{"compound": "monoclinic hafnium oxide", "system": "Se atom occupying an O lattice site, lowest-energy structure taken separately for each charge", "method": "DFT-HSE06", "remark": "not checked against measurements", "ΔE^f (q = 0, hydrostatic, ΔV/V0 = -1.5%) [meV]": 122, "ΔE^f (q = 0, hydrostatic, ΔV/V0 = +1.5%) [meV]": -144, "strain-induced shift in formation energy under -2% in-plane biaxial strain on (001), charge state q = 0 [meV]": 745, "strain-induced shift in formation energy under +2% in-plane biaxial strain on (001), charge state q = 0 [meV]": -683, "change in defect formation energy at -1% strain under uniaxial stress along [100], charge state 0 [meV]": 26, "change in defect formation energy at +1% strain under uniaxial stress along [100], charge state 0 [meV]": -37}
{"compound": "monoclinic zirconia", "system": "interstitial C, lowest-energy structure taken separately for each charge", "method": "DFT-HSE06", "remark": "not checked against measurements", "change in defect formation energy at -1.5% volumetric strain under hydrostatic deformation, charge state +2, Fermi level at the VBM [meV]": 97, "change in defect formation energy at +1.5% volumetric strain under hydrostatic deformation, charge state +2, Fermi level at the VBM [meV]": -128, "ΔE_form (-2% biaxial strain, (001) plane, q = +2, EF at VBM) [meV]": 172, "ΔE_form (+2% biaxial strain, (001) plane, q = +2, EF at VBM) [meV]": -242, "ΔE^f (q = +2, EF = Ev, σ ∥ [100], ε = -1%) [meV]": -10, "ΔE^f (q = +2, EF = Ev, σ ∥ [100], ε = +1%) [meV]": 1}
{"compound": "zinc-blende SiGe", "system": "complex of a P atom occupying a Si lattice site and a P atom occupying a Ge lattice site, chemically ordered alloy, most stable configuration at every charge state", "method": "DFT-HSE06", "remark": "not checked against measurements", "change in defect formation energy at -1.5% volumetric strain under hydrostatic deformation, charge state +1, Fermi level at the VBM [meV]": -28, "change in defect formation energy at +1.5% volumetric strain under hydrostatic deformation, charge state +1, Fermi level at the VBM [meV]": 25, "formation energy shift for q = +1 at EF = EV under -2% in-plane biaxial strain on (001), energetically preferred orientation [meV]": 26, "formation energy shift for q = +1 at EF = EV under +2% in-plane biaxial strain on (001), energetically preferred orientation [meV]": 195, "change in defect formation energy at -1% strain under uniaxial stress along [110] for charge state +1, most favorable orientation, Fermi level at the VBM [meV]": 22, "change in defect formation energy at +1% strain under uniaxial stress along [110] for charge state +1, most favorable orientation, Fermi level at the VBM [meV]": 10}
{"compound": "4H-silicon carbide", "system": "complex of a missing C atom and an As atom occupying a Si lattice site, lowest-energy structure taken separately for each charge", "method": "DFT-HSE06", "remark": "not checked against measurements", "change in defect formation energy at -1.5% volumetric strain under hydrostatic deformation, charge state -1, Fermi level at the VBM [meV]": 18, "change in defect formation energy at +1.5% volumetric strain under hydrostatic deformation, charge state -1, Fermi level at the VBM [meV]": -27, "ΔE_form (-2% biaxial strain, (001) plane, q = -1, EF at VBM) [meV]": -242, "change in defect formation energy at -1% strain under uniaxial stress along [100] for charge state -1, most favorable orientation, Fermi level at the VBM [meV]": -210, "change in defect formation energy at +1% strain under uniaxial stress along [100] for charge state -1, most favorable orientation, Fermi level at the VBM [meV]": -149}
{"compound": "2H-aluminum nitride", "system": "Hf atom occupying an Al lattice site, lowest-energy structure taken separately for each charge", "method": "DFT-HSE06", "remark": "not checked against measurements", "ΔE^f (q = 0, hydrostatic, ΔV/V0 = -1.5%) [meV]": 192, "ΔE^f (q = 0, hydrostatic, ΔV/V0 = +1.5%) [meV]": -187, "strain-induced shift in formation energy under -2% in-plane biaxial strain on (001), charge state q = 0 [meV]": 392, "strain-induced shift in formation energy under +2% in-plane biaxial strain on (001), charge state q = 0 [meV]": -424, "strain-induced shift in formation energy for the lowest-energy defect orientation, uniaxial stress along [100], -1% strain, q = 0 [meV]": 62, "strain-induced shift in formation energy for the lowest-energy defect orientation, uniaxial stress along [100], +1% strain, q = 0 [meV]": -80}
{"compound": "alpha-alumina", "space_group": "R-3c", "system": "Co atom occupying an Al lattice site, lowest-energy structure taken separately for each charge", "method": "DFT-HSE06", "remark": "the supercell may bias an open shell's anisotropy; not checked against measurements", "change in defect formation energy at -1.5% volumetric strain under hydrostatic deformation, charge state +1, Fermi level at the VBM [meV]": 0, "change in defect formation energy at +1.5% volumetric strain under hydrostatic deformation, charge state +1, Fermi level at the VBM [meV]": 1, "ΔE_form (-2% biaxial strain, (001) plane, q = +1, EF at VBM) [meV]": 58, "ΔE_form (+2% biaxial strain, (001) plane, q = +1, EF at VBM) [meV]": 139, "ΔE^f (q = +1, EF = Ev, σ ∥ [100], ε = -1%) [meV]": 12, "ΔE^f (q = +1, EF = Ev, σ ∥ [100], ε = +1%) [meV]": 25}
{"compound": "C (carbon)", "space_group": "Fd-3m", "system": "interstitial H, lowest-energy structure taken separately for each charge", "method": "DFT-HSE06", "change in defect formation energy at -1.5% volumetric strain under hydrostatic deformation, charge state -1, Fermi level at the VBM [meV]": 237, "change in defect formation energy at +1.5% volumetric strain under hydrostatic deformation, charge state -1, Fermi level at the VBM [meV]": -233, "formation energy shift for q = -1 at EF = EV under -2% in-plane biaxial strain on (001), energetically preferred orientation [meV]": 394, "formation energy shift for q = -1 at EF = EV under +2% in-plane biaxial strain on (001), energetically preferred orientation [meV]": -818, "change in defect formation energy at -1% strain under uniaxial stress along [110] for charge state -1, most favorable orientation, Fermi level at the VBM [meV]": -50, "change in defect formation energy at +1% strain under uniaxial stress along [110] for charge state -1, most favorable orientation, Fermi level at the VBM [meV]": -338}
{"compound": "wurtzite gallium nitride", "system": "complex of a N interstitial and a B atom occupying a Ga lattice site, lowest-energy structure taken separately for each charge", "method": "DFT-HSE06", "remark": "not checked against measurements", "change in defect formation energy at -1.5% volumetric strain under hydrostatic deformation, charge state +1, Fermi level at the VBM [meV]": -7, "change in defect formation energy at +1.5% volumetric strain under hydrostatic deformation, charge state +1, Fermi level at the VBM [meV]": 5, "ΔE_form (-2% biaxial strain, (001) plane, q = +1, EF at VBM) [meV]": 179, "ΔE_form (+2% biaxial strain, (001) plane, q = +1, EF at VBM) [meV]": -40, "change in defect formation energy at -1% strain under uniaxial stress along [100] for charge state +1, most favorable orientation, Fermi level at the VBM [meV]": -25, "change in defect formation energy at +1% strain under uniaxial stress along [100] for charge state +1, most favorable orientation, Fermi level at the VBM [meV]": -39}
{"compound": "silicon-I", "system": "complex of interstitial F and a B substitutional, lowest-energy structure taken separately for each charge", "method": "DFT-HSE06", "ΔE^f (q = 0, hydrostatic, ΔV/V0 = -1.5%) [meV]": -48, "ΔE^f (q = 0, hydrostatic, ΔV/V0 = +1.5%) [meV]": 44, "strain-induced change in formation energy of the defect in charge state 0, most favourable orientation, (001) biaxial strain of -2% [meV]": -95, "strain-induced change in formation energy of the defect in charge state 0, most favourable orientation, (001) biaxial strain of +2% [meV]": 51, "strain-induced shift in formation energy for the lowest-energy defect orientation, uniaxial stress along [110], -1% strain, q = 0 [meV]": -67, "strain-induced shift in formation energy for the lowest-energy defect orientation, uniaxial stress along [110], +1% strain, q = 0 [meV]": -33}
{"compound": "alpha-quartz SiO2", "space_group": "P3221", "system": "B on Si's site next to C on O's site, in its lowest form at each charge", "method": "DFT-HSE06", "remark": "the supercell may bias an open shell's anisotropy; not checked against measurements", "change in defect formation energy at -1.5% volumetric strain under hydrostatic deformation, charge state -1, Fermi level at the VBM [meV]": -4, "change in defect formation energy at +1.5% volumetric strain under hydrostatic deformation, charge state -1, Fermi level at the VBM [meV]": 0, "ΔE_form (-2% biaxial strain, (001) plane, q = -1, EF at VBM) [meV]": 6, "ΔE_form (+2% biaxial strain, (001) plane, q = -1, EF at VBM) [meV]": -31, "change in defect formation energy at -1% strain under uniaxial stress along [100] for charge state -1, most favorable orientation, Fermi level at the VBM [meV]": -17, "change in defect formation energy at +1% strain under uniaxial stress along [100] for charge state -1, most favorable orientation, Fermi level at the VBM [meV]": -34}
{"compound": "fluorite-type cobalt disilicide", "space_group": "Fm-3m", "system": "Pt atom occupying a Co lattice site", "method": "DFT-PBEsol", "remark": "not checked against measurements", "hydrostatic strain-induced shift in formation energy at ΔV/V = -1.5% [meV]": 168, "hydrostatic strain-induced shift in formation energy at ΔV/V = +1.5% [meV]": -160, "formation energy relative to the unstrained crystal at -2% biaxial strain in the (001) plane [meV]": 163, "formation energy relative to the unstrained crystal at +2% biaxial strain in the (001) plane [meV]": -182, "formation energy change ΔE_form (uniaxial stress ∥ [100], -1% strain) [meV]": 25, "formation energy change ΔE_form (uniaxial stress ∥ [100], +1% strain) [meV]": -28}
{"compound": "wurtzite zinc oxide", "space_group": "P63mc", "system": "complex of a Li atom occupying a Zn lattice site and a Cu atom occupying a Zn lattice site, lowest-energy structure taken separately for each charge", "method": "DFT-HSE06", "remark": "not checked against measurements", "ΔE^f (q = 0, hydrostatic, ΔV/V0 = -1.5%) [meV]": -51, "ΔE^f (q = 0, hydrostatic, ΔV/V0 = +1.5%) [meV]": 40, "strain-induced shift in formation energy under -2% in-plane biaxial strain on (001), charge state q = 0 [meV]": -98, "strain-induced shift in formation energy under +2% in-plane biaxial strain on (001), charge state q = 0 [meV]": 14, "strain-induced shift in formation energy for the lowest-energy defect orientation, uniaxial stress along [100], -1% strain, q = 0 [meV]": -22, "strain-induced shift in formation energy for the lowest-energy defect orientation, uniaxial stress along [100], +1% strain, q = 0 [meV]": -8}
{"compound": "β-silicon nitride", "system": "Si interstitial, lowest-energy structure taken separately for each charge", "method": "DFT-HSE06", "remark": "the spin is unsure; not checked against measurements", "ΔE^f (q = 0, hydrostatic, ΔV/V0 = -1.5%) [meV]": 123, "ΔE^f (q = 0, hydrostatic, ΔV/V0 = +1.5%) [meV]": -125, "strain-induced shift in formation energy under -2% in-plane biaxial strain on (001), charge state q = 0 [meV]": 287, "strain-induced shift in formation energy under +2% in-plane biaxial strain on (001), charge state q = 0 [meV]": -270, "strain-induced shift in formation energy for the lowest-energy defect orientation, uniaxial stress along [100], -1% strain, q = 0 [meV]": -62, "strain-induced shift in formation energy for the lowest-energy defect orientation, uniaxial stress along [100], +1% strain, q = 0 [meV]": -137}
{"compound": "monoclinic gallium oxide", "system": "W atom occupying a Ga lattice site, lowest-energy structure taken separately for each charge", "method": "DFT-HSE06", "remark": "the supercell may bias an open shell's anisotropy; not checked against measurements", "change in defect formation energy at -1.5% volumetric strain under hydrostatic deformation, charge state +2, Fermi level at the VBM [meV]": 86, "change in defect formation energy at +1.5% volumetric strain under hydrostatic deformation, charge state +2, Fermi level at the VBM [meV]": -86, "ΔE_form (-2% biaxial strain, (001) plane, q = +2, EF at VBM) [meV]": 139, "ΔE_form (+2% biaxial strain, (001) plane, q = +2, EF at VBM) [meV]": 28, "ΔE^f (q = +2, EF = Ev, σ ∥ [100], ε = -1%) [meV]": -20, "ΔE^f (q = +2, EF = Ev, σ ∥ [100], ε = +1%) [meV]": 22}
{"compound": "HfZrO4 (HZO)", "space_group": "Pc", "system": "complex of a missing Zr atom and a W atom occupying a Hf lattice site, chemically ordered alloy, most stable configuration at every charge state", "method": "DFT-HSE06", "remark": "the supercell may bias an open shell's anisotropy; not checked against measurements", "change in defect formation energy at -1.5% volumetric strain under hydrostatic deformation, charge state -4, Fermi level at the VBM [meV]": 148, "change in defect formation energy at +1.5% volumetric strain under hydrostatic deformation, charge state -4, Fermi level at the VBM [meV]": -153, "ΔE_form (-2% biaxial strain, (001) plane, q = -4, EF at VBM) [meV]": -20, "ΔE_form (+2% biaxial strain, (001) plane, q = -4, EF at VBM) [meV]": -170, "ΔE^f (q = -4, EF = Ev, σ ∥ [100], ε = -1%) [meV]": -72, "ΔE^f (q = -4, EF = Ev, σ ∥ [100], ε = +1%) [meV]": 52}
{"compound": "rhombohedral LaAlO3", "space_group": "R-3c", "system": "F on O's site, in its lowest form at each charge", "method": "DFT-HSE06", "remark": "rough, as the host's stress is far from linear; not checked against measurements", "change in defect formation energy at -1.5% volumetric strain under hydrostatic deformation, charge state +1, Fermi level at the VBM [meV]": 20, "change in defect formation energy at +1.5% volumetric strain under hydrostatic deformation, charge state +1, Fermi level at the VBM [meV]": -22, "ΔE_form (+2% biaxial strain, (001) plane, q = +1, EF at VBM) [meV]": 36, "change in defect formation energy at -1% strain under uniaxial stress along [100] for charge state +1, most favorable orientation, Fermi level at the VBM [meV]": 78, "change in defect formation energy at +1% strain under uniaxial stress along [100] for charge state +1, most favorable orientation, Fermi level at the VBM [meV]": 30}
{"compound": "hexagonal close-packed ruthenium", "system": "Nb substitutional", "method": "DFT-PBEsol", "remark": "this method missed its lab check", "hydrostatic strain-induced shift in formation energy at ΔV/V = -1.5% [meV]": 125, "hydrostatic strain-induced shift in formation energy at ΔV/V = +1.5% [meV]": -122, "formation energy relative to the unstrained crystal at -2% biaxial strain in the (001) plane [meV]": 213, "formation energy relative to the unstrained crystal at +2% biaxial strain in the (001) plane [meV]": -201, "formation energy change ΔE_form (uniaxial stress ∥ [100], -1% strain) [meV]": 37, "formation energy change ΔE_form (uniaxial stress ∥ [100], +1% strain) [meV]": -38}